Computed values

When B19 PtTi (+4.5% uniaxial deformation along [001], cell otherwise fixed) is calculated with PBEsol, the lowest optical phonon frequency at Γ (imaginary shown as negative) is 63.36 cm-1.